Calculated properties

Within DFT-r2SCAN, the (110) surface of L10 MnGa (space group P4/mmm) (3.8 Å film) (remark: doubtful: it includes the strain energy of another functional's geometry) is found to have a γ_surf of 1.17 J m⁻².

Within DFT-PBEsol, titanium chromium tantalum oxide (TiCrTa2O8) (space group Imm2, #44) is found to have a magnetic moment per atom of 0.29 μB per atom.

The (110) facet of rocksalt ZrN (6.4 Å thick layer) was studied in AM05, where its D(E) averaged from about 0.2 eV below to about 0.2 eV above EF equals 0.433 states/eV per atom.

Experimentally, bulk C (diamond) has a smallest direct gap of 7.3 eV (E0' transition). Within HSE06@PBE, the (10-11) facet of hexagonal diamond (C) (slab thickness 16.4 Å, H-passivated) is found to have a computed minimum direct band gap of 2.777 eV.

In the lab, SiO2 (quartz, P3121) shows a mean surface energy of 0.78 J/m² (powder). Within DFT-PBE, the (0001) facet of α-quartz SiO2 (5.5 Å thick layer) (remark: doubtful: it includes the strain energy of another functional's geometry) is found to have a γ_surf of 2.21 J m⁻².

Ta substituting for Ti in half-Heusler TiPtSn (space group F-43m) (1 in 8) was studied in DFT-PBEsol, where its computed widest gap in the density of states around EF equals 0.857 eV and its computed energy gap between occupied and unoccupied states equals 0.000 eV.

Within PBE+D3(BJ), an atomically thin sheet of brucite (MgH2O2) (number of layers: 3) is found to have an ionization potential (IP) of 4.47 eV.

The (110) facet of Ni-Au-Al compound Ni2Au3Al3 (space group P4mm, #99) (6.9 Å thick layer) was studied in DFT-PBEsol, where its nearest-neighbor distance averaged over all atoms equals 2.537 Å, its extent of the slab's atomic coordinates along the surface normal equals 4.915 Å and its shortest interatomic distance equals 2.340 Å.

Experimentally, GaTe (C2/m) has a formation enthalpy of -78.8 kJ/mol, or -0.40835 eV/atom (298 K, calorimetry). Within DFT-r2SCAN, gallium telluride (GaTe) (space group I4/mcm, #140) (remark: doubtful: it includes the strain energy of another functional's geometry) is found to have an E_form of -0.24 eV atom⁻¹.

Within SevenNet-0 (machine-learned potential), Si at the As position (site 2 of 3) in Ga5P2As3 (space group R3m, #160) (site fraction 1/12) is found to have a ΔE_sub of 0.87 eV.

Mg2ZnAl2Si3N8 (space group Pm) was studied in DFT-PBEsol, where its mean interatomic distance between zinc and its 4 nearest neighbouring atoms equals 2.027 Å and its mean interatomic distance between magnesium and its 4 nearest neighbouring atoms equals 2.019 Å.

Within PBE+D3(BJ), an atomically thin sheet of magnesium copper chloride (Mg3CuCl8) (space group P2/m, #10) (number of layers: 2) is found to have a nearest-neighbor distance averaged over all atoms of 2.467 Å, a z_max − z_min of the atomic positions of 8.625 Å and an average spacing between adjacent layers of 5.842 Å.

Experiment gives InCuS2 (I-42d) an ionisation energy of 5.05 eV. Within DFT-PBEsol, the (110) facet of roquesite (InCuS2) (5.9 Å thick layer) is found to have an ionization potential (IP) of 5.11 eV.

Within DFT (LDA), a (10-10) surface slab of Pt-Cu-Sn compound PtCuSn2 (≈11-Å-thick layer) is found to have a unit-cell parameter a of 4.084 Å, a cell length b of 5.198 Å, a nearest-neighbor distance averaged over all atoms of 2.615 Å and a z_max − z_min of the atomic positions of 9.154 Å.

The (11-20) facet of NbHfCN (space group R3m, #160) (8.0 Å thick layer) was studied in DFT-PBE, where its nearest-neighbor distance averaged over all atoms equals 2.125 Å, its extent of the slab's atomic coordinates along the surface normal equals 6.389 Å and its shortest interatomic distance equals 2.062 Å.

Within DFT-PBE, the (100) facet of hafnium zirconium silicide (HfZrSi2) (space group Pmn21, #31) (7.5 Å thick layer) is found to have a WF of 3.55 eV.